| crystal | symmetry | system | method | calculated bandgap [eV] |
|---|---|---|---|---|
| ordered Cd₀.₅Hg₀.₅O | Pmma | 1 + 1 superlattice | sX-LDA | 0.00 |
| RbScSe2 | R3m | - | PBEsol0 | 3.10 |